Calculated properties

[LDA on r2SCAN+rVV10 geometries] wurtzite-phase Al0.67Sc0.33N (0001) layer between two grounded Ti-terminated TiN (111) contacts, N = 8 cation planes, zigzag-chain ordered alloy, rock-salt TiN electrodes strained to the film, abrupt, single domain, Pt monolayer in place of the first-plane electrode metal at the top interface, polarization pointing toward the bottom interface (remark: not checked against measurements; the electrode is strained by up to 5.6%; an electrode reconstructed): out-of-plane electric field in the film (negative if it opposes the polarization) = -0.2 MV/cm
[PBEsol on r2SCAN+rVV10 geometries] Ru/o-ZrO2/Ru stack in short circuit ((111)-oriented Pca2_1 film, (0001)-oriented metal), 6 cation planes thick, hcp Ru strained to fit the film, abrupt single-domain model, polarization counted from cubic fluorite, with 1/2 O added and 1/2 H added for each outermost cation at its top interface, polarized toward the top interface (remark: not checked against measurements): out-of-plane electric field in the film (negative if it opposes the polarization) = 3.6 MV/cm
[RPBE on r2SCAN+rVV10 geometries] a shorted capacitor of polar (Pca21) Hf0.5Zr0.5O2 (001) between Si-ended CoSi2(001) electrodes, 8 cation planes thick, ordered alloy, fluorite-type CoSi2 strained to fit the film, abrupt single-domain model, polarization counted from cubic fluorite, with 1 O added for each outermost cation at its top interface, polarized toward the top interface (remark: not checked against measurements; the electrode is strained by up to 5.1%; an electrode reconstructed): out-of-plane electric field in the film (negative if it opposes the polarization) = -1.6 MV/cm
[RPBE on r2SCAN+rVV10 geometries] short-circuited Pt(111)/wurtzite AlN(0001)/Pt(111) capacitor, 8 cation planes thick, fcc Pt strained to fit the film, abrupt single-domain model, with 2/3 N added for each outermost cation at its top interface, polarized toward the top interface (remark: not checked against measurements; an electrode reconstructed): out-of-plane electric field in the film (negative if it opposes the polarization) = -1.2 MV/cm
[PBEsol on r2SCAN+rVV10 geometries] Mo/o-Hf0.5Zr0.5O2/Mo stack in short circuit ((001)-oriented Pca2_1 film, (110)-oriented metal), 8 cation planes thick, ordered alloy, bcc Mo strained to fit the film, abrupt single-domain model, polarization counted from cubic fluorite, with 1 O added for each outermost cation at its top interface, polarized toward the top interface (remark: not checked against measurements): out-of-plane electric field in the film (negative if it opposes the polarization) = 0.1 MV/cm
[RPBE on r2SCAN+rVV10 geometries] orthorhombic (Pca2_1) Hf0.5Zr0.5O2(001) ferroelectric capacitor with Ti-terminated TiN(111) electrodes at zero bias, 8 cation planes thick, ordered alloy, rock-salt TiN strained to fit the film, single domain, polarization counted from cubic fluorite, with Sn in place of all the outermost cations at its top interface, polarized toward the top interface (remark: not checked against measurements; an interface reacted): out-of-plane electric field in the film (negative if it opposes the polarization) = 4.2 MV/cm
[RPBE on r2SCAN+rVV10 geometries] wurtzite-phase ZnO (0001) layer between two grounded N-terminated HfN (111) contacts, tFE = 8 cation layers, HfN (rock salt) strained to the FE, abrupt interfaces, single domain (remark: not checked against measurements; an electrode reconstructed; sensitive to the k-mesh; carriers spilled into the film in r2SCAN+rVV10, so barriers and fields reflect a pinned band edge, not the interface): out-of-plane electric field in the film (negative if it opposes the polarization) = 4.7 MV/cm
[LDA on r2SCAN+rVV10 geometries] short-circuited Mo(110)/wurtzite Al0.67Sc0.33N(0001)/Mo(110) capacitor, 8 cation planes thick, ordered alloy with zigzag chains of the rarer cation, bcc Mo strained to fit the film, single domain, with In in place of all the outermost cations at its top interface, polarized away from the top interface (remark: not checked against measurements; an interface reacted): out-of-plane electric field in the film (negative if it opposes the polarization) = -0.6 MV/cm
[r2SCAN+rVV10] tetragonal P42/nmc Hf0.5Zr0.5O2 (100) film sandwiched between Ni(001) electrodes under short-circuit conditions, 8 cation planes thick, ordered alloy, clamped to the polar phase's lattice, pseudocubic indices, fourfold axis in the plane along the polar phase's long axis, fcc Ni strained to fit the film, abrupt single-domain model (remark: not checked against measurements): out-of-plane electric field in the film (magnitude) = 0.0 MV/cm
[RPBE on r2SCAN+rVV10 geometries] short-circuited Pt(111)/wurtzite Al0.67Sc0.33N(0001)/Pt(111) capacitor, N = 8 cation planes, ordered alloy, minority cation in zigzag chains, fcc Pt strained to the film, abrupt monodomain model, W monolayer substituted for the interfacial electrode plane at the top, polarization directed at the top interface (remark: not checked against measurements; an electrode reconstructed): out-of-plane electric field in the film (negative if it opposes the polarization) = -1.4 MV/cm
[RPBE on r2SCAN+rVV10 geometries] W/o-Hf0.5Zr0.5O2/W stack in short circuit ((001)-oriented Pca2_1 film, (110)-oriented metal), 8 cation planes thick, ordered alloy, bcc W strained to fit the film, abrupt single-domain model, polarization counted from cubic fluorite, with Hf in place of all the outermost cations at its top interface, polarized toward the top interface (remark: not checked against measurements): out-of-plane electric field in the film (negative if it opposes the polarization) = 2.4 MV/cm
[PBEsol on r2SCAN+rVV10 geometries] Ru/o-Hf0.5Zr0.5O2/Ru stack in short circuit ((111)-oriented Pca2_1 film, (0001)-oriented metal), 6 cation planes thick, ordered alloy, hcp Ru strained to the oxide's in-plane lattice, abrupt single-domain model, P relative to fluorite (cubic), top Ru electrode with its interface plane replaced by Nb, P away from the top interface (remark: not checked against measurements): out-of-plane electric field in the film (negative if it opposes the polarization) = 6.4 MV/cm
[r2SCAN+rVV10] Pt/o-Hf0.5Zr0.5O2/Pt stack in short circuit ((001)-oriented Pca2_1 film, (111)-oriented metal), monodomain ordered-alloy ferroelectric 8 cation layers thick, fcc Pt constrained to its in-plane lattice, abrupt interfaces, polarization with respect to Fm-3m fluorite (remark: not checked against measurements; the electrode is strained by up to 5.7%; an electrode reconstructed): out-of-plane electric field in the film (negative if it opposes the polarization) = 2.3 MV/cm
[r2SCAN+rVV10] orthorhombic (Pca2_1) ZrO2(001) ferroelectric capacitor with N-terminated MoN(0001) electrodes at zero bias, single-domain film of 8 cation layers, sharp interfaces, MoN (NiAs structure) strained to the film lattice, P relative to cubic fluorite (remark: not checked against measurements; the electrode is strained by up to 7.6%; an electrode reconstructed): out-of-plane electric field in the film (negative if it opposes the polarization) = 10.2 MV/cm
[RPBE on r2SCAN+rVV10 geometries] a shorted capacitor of polar (Pca21) ZrO2 (001) between W(110) electrodes, 8 cation planes thick, bcc W strained to fit the film, abrupt single-domain model, polarization counted from cubic fluorite, with 1/2 F added for each outermost cation at its top interface, polarized away from the top interface (remark: not checked against measurements): out-of-plane electric field in the film (negative if it opposes the polarization) = 3.2 MV/cm
[r2SCAN+rVV10] shorted capacitor of tetragonal (P42/nmc) HfO2 (100) between RuAl(110) electrodes, 8 cation planes thick, clamped to the polar phase's lattice, pseudocubic indices, fourfold axis in the plane along the polar phase's long axis, CsCl-type RuAl strained to fit the film, abrupt single-domain model (remark: not checked against measurements; the film's middle turned polar): out-of-plane electric field in the film (magnitude) = 1.0 MV/cm